Simulation summary

Al₃S₄ in Cmmm
functional: DFT-PBEsol
heat of formation: -0.97 eV/atom

BaAgPO₄ in P4̄2c
functional: DFT-HSE06
heat of formation: -2.25 eV/atom

AgAlSe₂ in Pna2₁
functional: DFT-PBEsol
heat of formation: -0.57 eV/atom

ZrSiO₄ in R3̄m
functional: DFT-PBEsol
heat of formation: -2.54 eV/atom
experiment: ZrSiO4 (phase not stated): formation enthalpy -2022.1 kJ/mol (298 K)

HgGeO3 in R-3c
functional: DFT-r2SCAN
heat of formation: -1.13 eV/atom

MgCu₅ in P6̄2m
functional: DFT (LDA)
remark: doubtful: it includes the strain energy of another functional's geometry
heat of formation: -0.01 eV/atom

La₆As₂P₃Te in C2/m
functional: MACE-MPA-0 (machine-learned potential)
heat of formation: -1.62 eV/atom

CuNbO₃ in R3̄
functional: DFT-PBEsol
heat of formation: -1.93 eV/atom

Li2MgSn in F-43m
functional: RPA@r2SCAN
remark: doubtful: it includes the strain energy of another functional's geometry
heat of formation: -0.41 eV/atom

ZrPt₂Ga in P4₂/mmc
functional: DFT-HSE06
heat of formation: -0.92 eV/atom

PbMg₄S₃Se₂ in Imm2
functional: OFR2
remark: doubtful: it includes the strain energy of another functional's geometry
heat of formation: -1.19 eV/atom

LaAlOSe2 in P4/nmm
functional: DFT-PBEsol
heat of formation: -1.96 eV/atom

CaGe2S3 in P-3m1
functional: SevenNet-0 (machine-learned potential)
heat of formation: -0.77 eV/atom

Hf2PtS6 in P-3m1
functional: HSE06+D3(BJ)
heat of formation: -1.42 eV/atom

Ta₃NbW₂C₃ in P3m1
functional: RPA@r2SCAN
heat of formation: -0.48 eV/atom

ordered Cs₀.₂₅Li₀.₇₅TaO₃ in Im3̄
functional: DFT-PBEsol
heat of formation: -2.65 eV/atom

ordered Ta₁.₅Nb₀.₅WRu in Pmm2
functional: DFT (LDA)
remark: doubtful: it includes the strain energy of another functional's geometry
heat of formation: -0.24 eV/atom

MgScAl₆ in P4/mmm
functional: LAK
remark: doubtful: it includes the strain energy of another functional's geometry
heat of formation: -0.21 eV/atom

LaNi₂N₄ in I4₁/a
functional: DFT-HSE06
heat of formation: 0.57 eV/atom

Mg₄RuAu₃ in P4/mmm
functional: DFT-r2SCAN
heat of formation: -0.42 eV/atom

KAuBa₂Sb₂ in P6̄m2
functional: DFT-r2SCAN
heat of formation: -0.73 eV/atom

PtTaF₆ in Fm3̄m
functional: DFT-PBEsol
heat of formation: -2.15 eV/atom

TaS₂ in P4₂/mnm
functional: DFT-HSE06
heat of formation: -0.97 eV/atom
experiment: TaS2 (phase not stated): formation enthalpy -354 kJ/mol (298.15 K)

Ti2SnPtSe8 in P2/m
functional: r2SCAN+D3(BJ)
heat of formation: -0.79 eV/atom